Simulation summary

According to B2GP-PLYP-D3(BJ)//ωB97X-D3(BJ), the gas-phase dissociative ionization e⁻ + PhNMe2 → C7H8N (SMILES C[N]c1ccccc1) + CH3⁺ + 2 e⁻ (parent molecule: N,N-dimethylaniline) (remark: this method's mean absolute error is over its lab check's limit; spin-contaminated) has a thermochemical onset at 0 K of 12.83 eV.

According to harmonic transition-state theory on optB88-vdW//rev-vdW-DF2, the reaction SiI3* → SiI2* + I* on Sc/Si-terminated ScSi(010) (axes c < a < b) (remark: the same calculation in rev-vdW-DF2 missed its lab check on barriers; the program warned about an electronic state; the saddle is mainly another motion than the bond's breaking; a reactant or product has no intact minimum; further bonds break past the saddle) has a log10(k1/s⁻¹), forward step, T = 200 °C of 10.7, a log10(k1/s⁻¹), forward step, T = 300 °C of 11.0 and a log10(k1/s⁻¹), forward step, T = 400 °C of 11.2.

At the r2SCAN level, W (Im-3m, no. 229) ([221] tensile deformation with full transverse and shear relaxation) shows a true stress at 1% elongation of 4.02 GPa, a true stress at 2.5% elongation of 9.36 GPa, a true stress at 5% elongation of 16.9 GPa, a true stress at 7.5% elongation of 23.1 GPa, a true stress at 10% elongation of 27.3 GPa and a true stress at 12.5% elongation of 31.4 GPa.

According to r²SCAN+rVV10, a P4mm PbTiO3(001) slab between two SrO-terminated SrRuO3(001) electrodes held at the same potential (tFE = 17 cation layers, TiO2-terminated, film strain εxx = εyy = -1%, cubic perovskite SrRuO3 strained to the FE lattice, sharp interfaces, single domain, layer index starting at the interface at the tail of P) (remark: not checked against measurements) has a mean net Bader charge on the cations of cation layer 13 of 2.31 e, a mean net Bader charge on the cations of cation layer 14 of 1.44 e, a mean net Bader charge on the cations of cation layer 15 of 2.31 e, a mean net Bader charge on the cations of cation layer 16 of 1.43 e and a mean net Bader charge on the cations of cation layer 17 of 2.28 e.